formula & symmetry & theory & result \\
\hline
Ba₃Rh₂H₁₂ & #164 & r2SCAN & field gradient Vzz (Rh) -0.57 ×10²¹ V/m²; field gradient's asymmetry (Rh) 0.00 \\
Eu3NbO6 & P21/c & HSE06 & theoretical least direct gap 0.38 eV \\
Ag₂FeSbO₆ & #14 & r2SCAN+U & electron density of states mass 9.4 m_e; effective density of conduction states at 300 K 7.2e+20 per cm³; distance to the next conduction band of its spin 0.00 eV; hole mass 8.0 m_e; hole density of states mass 8.8 m_e; effective density of valence states at 300 K 6.6e+20 per cm³ \\
Rb2ZrO3 & Cmcm & r2SCAN shifted to the HSE06 gap & refractive index at 589 nm (along a) 1.76; refractive index at 589 nm (along b) 1.82; refractive index at 589 nm (along c) 1.78 \\
IrPtGa₄ & #141 & r2SCAN & mean Bader basin volume (Ir) 23.5 Å³; mean Bader basin volume (Pt) 23.9 Å³; mean Bader basin volume (Ga) 13.9 Å³ \\
CsRe₃O₆F₁₀ & #2 & r2SCAN & elastic constant (C24) 2.3 GPa; elastic constant (C25) -0.3 GPa; elastic constant (C26) -0.4 GPa; elastic constant (C34) -0.6 GPa; elastic constant (C35) -0.9 GPa; elastic constant (C36) 0.5 GPa \\
Ag₂PS₅ & #8 & r2SCAN+rVV10 & reflectance (450 nm) 19 %; reflectance (550 nm) 21 %; reflectance (633 nm) 18 %; reflectance (650 nm) 18 % \\
Rb₃PaPu₃S₈ & #166 & r2SCAN+rVV10 & sizes of spin moments (with spin-orbit coupling, Pa) 0.75 μB; sizes of spin moments (with spin-orbit coupling, Pu) 4.58 μB; net spin moment (with spin-orbit coupling) 15.49 μB per formula unit \\
DyPtSn & #189 & r2SCAN & bulk modulus 121 GPa \\
MgRh₄Zn₂Sn & #166 & r2SCAN & reflectance (450 nm) 53 %; reflectance (550 nm) 53 %; reflectance (633 nm) 52 %; reflectance (650 nm) 52 % \\
BaCaAu₅Si₂ & #123 & r2SCAN & resistivity times mean free path along worst axis 29.4 ×10⁻¹⁶ Ω m² \\
ordered ZrGa₀.₅Al₂.₅ & #55 & r2SCAN & bulk modulus 111 GPa \\